Q: What does r²SCAN give for a free-standing 2D crystal of HfPtSSe3 in Cm, no. 8 (4 ML)?
A: The calculated band gap Eg is 0.54 eV.